First-principles data

We ran GGA-PBEsol on ZB AlN containing 8.33% gallium and 8.33% lutetium (cation basis) (stress-free, one quasi-random Al40Ga4Lu4N48 cell) (remark: not checked against measurements) and found that its lattice constant a is 4.445 Å.
We ran r2SCAN+rVV10 on zinc blende AlN with Mg on 4.17% of the cation sites and Ge on 4.17% of the cation sites (stress-free, one quasi-random Al44Mg2Ge2N48 cell) (remark: not checked against measurements) and found that its lattice constant a is 4.380 Å.
When ZB GaN containing 12.5% zinc and 4.17% tungsten (cation basis) (stress-free, one quasi-random Ga40Zn6W2N48 cell) is calculated with r2SCAN meta-GGA (remark: not checked against measurements), the lattice constant a is 4.528 Å.
We ran GGA-PBEsol on polar Pca2₁ Hf0.5Zr0.5O2 with cation-site Sc and anion-site Cl fractions of 6.25% and 3.12% respectively (stress-free, one quasi-random Hf15Zr15Sc2O62Cl2 cell) (remark: not checked against measurements) and found that its lattice constant a is 5.268 Å, its lattice constant b is 5.059 Å and its lattice constant c is 5.080 Å.
When zinc blende BeO with Zn on 25% of the cation sites (stress-free, one quasi-random Be36Zn12O48 cell) is calculated with r2SCAN meta-GGA (remark: not checked against measurements), the lattice constant a is 3.989 Å.
When Li-Ta co-doped h-BN-like GaN (8.33% Li, 8.33% Ta of cation sites), constrained to be planar (stress-free, one quasi-random Ga40Li4Ta4N48 cell) is calculated with DFT-LDA (remark: not checked against measurements), the lattice constant a is 3.309 Å and the lattice constant c is 4.623 Å.
We ran r2SCAN+rVV10 on polar orthorhombic Hf0.5Zr0.5O2 (S.G. 29, Pca21), 3.12% O site vacancies, uncompensated ((001) film at -2% biaxial strain, one quasi-random Hf16Zr16O62 cell) (remark: not checked against measurements) and found that its lattice constant a is 5.142 Å, its lattice constant b is 4.940 Å and its lattice constant c is 5.116 Å.
When Ni3Al in Pm-3m (L12 structure) is calculated with RPBE, the lattice constant a is 3.598 Å. Experiment gives Ni3Al (Pm-3m) a = 3.572 Å (AuCu3 I type (L1_2)).
When polar orthorhombic (Pca21) Hf0.5Zr0.5O2 with Tm on 6.25% of the cation sites and compensating vacancies on 1.56% of the O sites (stress-free, one quasi-random Hf15Zr15Tm2O63 cell) is calculated with HSE06 hybrid DFT (remark: not checked against measurements), the lattice constant a is 5.266 Å, the lattice constant b is 5.060 Å and the lattice constant c is 5.098 Å.
When zinc blende Al0.75Sc0.25N with Mg on 8.33% of the cation sites and Zr on 8.33% of the cation sites (stress-free, one quasi-random Al28Sc12Zr4Mg4N48 cell) is calculated with GGA-PBEsol (remark: not checked against measurements), the lattice constant a is 4.570 Å.
When NaCl-type ZnO with 16.7% Na and 16.7% Y substitution on the cation sublattice (stress-free, one quasi-random Zn32Na8Y8O48 cell) is calculated with r2SCAN meta-GGA (remark: not checked against measurements), the lattice constant a is 4.451 Å.
When rocksalt SrO with 2 Sr replaced by Mg in a supercell of 16 formula units (one quasi-random cell, stress-free, space group Cm, pseudocubic axes a ≤ b ≤ c) is calculated with GGA-PBEsol (remark: not checked against measurements), the lattice constant a is 5.029 Å, the lattice constant b is 5.066 Å, the lattice constant c is 5.066 Å, the volume per formula unit is 32.27 Å³ and the largest deviation of a cell angle from 90° is 0.1 degrees.